DFT results

magnesia in Fm3̄m, no. 225, Sc-Ga pair (Sc_Mg–Ga_Mg), charge +1, spin 1/2, about C2v symmetry, nucleus: Mg with 6 O at 2.08 to 2.11 Å, 4.13 Å from the atom with the most spin, mean of 2 alike by r²SCAN on HSE06 geometries (remark: this charge is never the stable one; the isotropic part lacks core polarization) → isotropic hyperfine constant a(²⁵Mg) -4.57 MHz, anisotropic ²⁵Mg hyperfine coupling constant b (A∥ = a + 2b) -0.26 MHz